DFT results

We ran r2SCAN meta-GGA on the (110) surface of LaYInGa in P4mm (5.2 Å film) and found that its surface energy is 0.93 J/m².
We ran r2SCAN meta-GGA on orthorhombic Y$_6$Au$_5$Sn(010) surface in Cmmm, #65 (film thickness 22.8 Å) and found that its surface energy is 1.03 J/m².
When tetragonal LaIrSbO(101) surface in P4/nmm, #129 (film thickness 7.6 Å) is calculated with r2SCAN meta-GGA, the surface energy is 0.99 J/m².
We ran BEEF-vdW on tetragonal TaNb$_2$Ge$_2$(100) surface in P4/mbm, #127 (film thickness 10.2 Å) (remark: doubtful: it includes the strain energy of another functional's geometry) and found that its surface energy is 2.07 J/m².
We ran PET-OMat-S (machine-learned potential) on orthorhombic YbNiGa(001) surface in Pnma, #62 (film thickness 3.7 Å) and found that its surface energy is 1.22 J/m².
We ran DFT-LDA on tetragonal Cs$_2$TlCl$_5$(100) surface in I4mm, #107 (film thickness 19.3 Å) (remark: doubtful: it includes the strain energy of another functional's geometry) and found that its surface energy is 0.16 J/m².
When trigonal ordered LaPd$_2$In$_{0.5}$Al$_{0.5}$(10-10) surface in P-3m1, #164 (film thickness 11.7 Å) is calculated with PET-OMat-S (machine-learned potential), the surface energy is 1.17 J/m².
We ran r2SCAN meta-GGA on the (100) surface of Pb2SeTe in I41/amd (15.7 Å film) (remark: doubtful) and found that its surface energy is 0.16 J/m².
We ran HSE06 hybrid DFT on rhombohedral GeHfO$_3$(11-20) surface in R3m, #160 (film thickness 8.6 Å) and found that its surface energy is 0.70 J/m².
We ran DFT (PBEsol) on tetragonal WCo$_5$Al$_4$(110) surface in P4/mmm, #123 (film thickness 7.8 Å) and found that its surface energy is 2.64 J/m².
When the (110) surface of MnPd3Al4 in P4/mmm (4.2 Å film) is calculated with r2SCAN+SOC (remark: doubtful: it includes the strain energy of another functional's geometry), the surface energy is 1.28 J/m².
We ran HSE06 hybrid DFT on the (110) surface of TiNb in Pm-3m (13.7 Å film) (remark: doubtful: it includes the strain energy of another functional's geometry) and found that its surface energy is 1.90 J/m².